We ran RS-DDH on the point defect Cd$_\text{In}$ (site 1 of 2) in monoclinic InVO$_{4}$ in C2/m, monoclinic (1 out of 4) (remark: doubtful) and found that its computed largest eigenvalue gap in the neighborhood of the Fermi level is 3.005 eV.
When Na$_{5}$AuBrCl$_{3}$ in Cm, monoclinic is calculated with DFT-r2SCAN, the mean atomic volume is 23.6 A^3/atom.
When La$_{3}$AuAl$_{3}$Si$_{2}$ in P-62m, hexagonal is calculated with DFT-PBEsol, the D(E) averaged from about 0.2 eV below to about 0.2 eV above E$_{F}$ is 0.474 states/eV per atom, the Voigt–Reuss–Hill shear modulus is 34.76 GPa, the Young's modulus E in the Hill approximation is 91.13 GPa, the second-order elastic constant C$_{11}$ is 99.71 GPa, the second-order elastic constant C$_{12}$ is 70.89 GPa and the second-order elastic constant C$_{13}$ is 58.10 GPa.
We ran DFT-PBEsol on Co$_{3}$Ni$_{5}$Cu$_{2}$ in P3m1, trigonal and found that its enthalpy of formation is 0.03 eV atom⁻¹.
When the point defect Co$_\text{Fe}$ in FeGa$_{3}$ in P4$_{2}$/mnm, tetragonal (1 out of 8) is calculated with AM05 (remark: doubtful: it includes the strain energy of another functional's geometry), the substitutional energy is -0.01 eV.
When a (001) slab of Ti$_{3}$B$_{3}$N in Cmcm, orthorhombic (d$_{slab}$ = 7.5 Å) is calculated with DFT (LDA), the D(E) averaged from about 0.2 eV below to about 0.2 eV above E$_{F}$ is 0.481 states/eV per atom.
We ran GAM on As substituting for Ni in B20 NiSi in P213 (1 in 16) (remark: doubtful: this method may have relaxed the cell to another structure than the given one) and found that its D(E) averaged from about 0.4 eV below to about 0.4 eV above E$_{F}$ is 0.363 states/eV per atom.
When the (110) surface of V4CrMn3 in P4/mmm (6.0 Å film) is calculated with DFT-r2SCAN (remark: doubtful), the γ$_{surf}$ is 2.37 J/m².
We ran DFT-r2SCAN on a (100) slab of Pb$_{2}$AuI$_{7}$ in P-1, triclinic (d$_{slab}$ = 12.9 Å) and found that its valence band maximum below the vacuum level is 6.17 eV.
We ran r2SCAN+SOC on a (11-20) slab of Ta$_{2}$NbWC$_{3}$ in R3m, rhombohedral (d$_{slab}$ = 6.2 Å) and found that its computed energy band gap is 0.00 eV.
When a (110) slab of SnGe$_{2}$ in Imma, orthorhombic (8.0 Å thick hydrogen-passivated film) is calculated with vdW-DF3-opt2, the E$_{vac}$ − E$_{CBM}$ is 3.69 eV.
When ordered Sn$_{0.75}$Ge$_{0.25}$Te$_{0.375}$Se$_{0.625}$ in I4/mmm, tetragonal is calculated with PET-OMAD-S (machine-learned potential), the mean atomic volume is 26.9 A^3/atom.
We ran DFT-PBEsol on ordered TaPbSe$_{1.5}$S$_{0.5}$ in Cm, monoclinic and found that its enthalpy of formation is -0.76 eV atom⁻¹.
We ran DFT-PBEsol on a (100) slab of Fe$_{5}$Rh in C2/m, monoclinic (d$_{slab}$ = 4.3 Å) and found that its D(E) averaged from about 0.2 eV below to about 0.2 eV above E$_{F}$ is 1.351 states/eV per atom, its spin polarization ratio near the Fermi energy is -66.10 % and its maximum atom-resolved spin moment is 2.990 Bohr magnetons.
We ran DFT-PBEsol on a (100) slab of HfNb$_{6}$Mo$_{2}$ in C2/m, monoclinic (d$_{slab}$ = 9.8 Å) and found that its γ$_{surf}$ is 3.03 J/m².
We ran DFT-HSE06 on CuGa$_{2}$Te$_{4}$ in P-42m, tetragonal and found that its D(E) averaged from about 0.4 eV below to about 0.4 eV above E$_{F}$ is 0.374 states/eV per atom.
When HgGaTeI in P3m1, trigonal is calculated with DFT (LDA), the bulk elastic modulus is 35 GPa.
When a (11-20) slab of Pt$_{3}$CuAl$_{6}$ in P3m1, trigonal (d$_{slab}$ = 8.4 Å) is calculated with optB88-vdW, the E$_{vac}$ − E$_{F}$ is 4.76 eV.
When CdFeGe$_{2}$O$_{6}$ in C2/c, monoclinic is calculated with DFT-PBEsol, the mean atomic volume is 11.9 A^3/atom.
We ran DFT-r2SCAN on the point defect Zr$_\text{Ti}$ in TiGaAl in I4$_{1}$/amd, tetragonal (1 out of 8) and found that its unit cell dimension a is 3.966 Å, its lattice parameter c is 24.24 Å, its average distance from the impurity site to the 12 nearest atoms is 2.873 Å and its per-atom volume change ΔV/V$_{0}$ is 1.981 %.
We ran r2SCAN-L on a sheet of In2SiS2Se in P-1 (2 layers) and found that its E$_{vac}$ − E$_{CBM}$ is 2.92 eV.
When the point defect Sb$_\text{S}$ in Ba$_{2}$SH$_{2}$ in P-3m1, trigonal (1 out of 6) is calculated with DFT-r2SCAN, the total spin moment m$_{s}$ of the cell is 1 Bohr magnetons and the maximum atom-resolved spin moment is 0.305 Bohr magnetons.
When a (11-20) surface slab of CaLa$_{2}$Ir (approximately 8 Å thick, indexed in the ordered unit cell, with Y on the outermost Ca sites) is calculated with HISS, the E$_{vac}$ − E$_{F}$ is 2.89 eV.
We ran DFT-r2SCAN on the point defect Cd$_\text{Al}$ (12-fold site) in YCoAl$_{5}$ in P4/mmm, tetragonal (1 out of 20) and found that its unit cell dimension a is 4.197 Å, its lattice parameter c is 6.848 Å, its average distance from the impurity site to the 12 nearest atoms is 3.018 Å and its per-atom volume change ΔV/V$_{0}$ is 0.983 %.
When the point defect V$_\text{Fe}^{0}$ in Sc$_{5}$Fe$_{2}$Cu in Fmmm, orthorhombic (32-atom host supercell, chemical potentials taken from the elemental phases) is calculated with DFT-PBEsol (remark: doubtful: the cells may be in different spin or electronic states, so their differences needn't come from the stated change), the E$_{form}$ is 0.50 eV.
When a neutral Si vacancy (next to 1 Nb, 4 Si, 5 Ti and 2 Zr) in ZrNbTi6Si8 in P2/m (32-atom cell) is calculated with DFT-HSE06, the D(E) averaged from about 0.4 eV below to about 0.4 eV above E$_{F}$ is 0.472 states/eV per atom.
We ran DFT-PBEsol on the point defect Ir$_\text{Sr}$ in SrCu$_{2}$O$_{2}$ in I4$_{1}$/amd, tetragonal (10% Ir-doped) and found that its total spin moment m$_{s}$ of the cell is 3 Bohr magnetons.
We ran r2SCAN+rVV10+SOC on the point defect P$_\text{N}$ (4-fold site) in Ba$_{5}$TaN$_{4}$F$_{2}$ in Cm, monoclinic (1 out of 12) and found that its D(E) averaged from about 0.4 eV below to about 0.4 eV above E$_{F}$ is 0.239 states/eV per atom.
When a (101) slab of Hf$_{4}$InSn in P4/mcc, tetragonal (d$_{slab}$ = 6.5 Å) is calculated with HSEsol, the E$_{vac}$ − E$_{F}$ is 3.85 eV.
When the point defect Zn$_\text{Cd}^{0}$ in ordered Cd$_{0.25}$Zn$_{0.75}$S$_{0.5}$Se$_{0.5}$ in Pm, monoclinic (32 atoms per supercell) is calculated with DFT-HSE06, the mean radial displacement of the defect's first coordination shell (positive outward) is -0.147 Å and the maximum displacement of a host atom from its unrelaxed position is 0.153 Å.
When the point defect Pd$_\text{Sn}^{0}$ in CaPd$_{2}$Sn in Pmmn, orthorhombic (32 atoms per supercell) is calculated with optB88-vdW, the D(E) averaged from about 0.4 eV below to about 0.4 eV above E$_{F}$ is 0.421 states/eV per atom.
When the point defect Hf$_\text{Mo}$ (site 2 of 2) in β′-MoO$_{3}$ (1 out of 8) is calculated with PBEsol+SOC, the total spin moment m$_{s}$ of the cell is 2 Bohr magnetons, the maximum atom-resolved spin moment is 0.543 Bohr magnetons and the maximum absolute local orbital moment is 0.012 Bohr magnetons.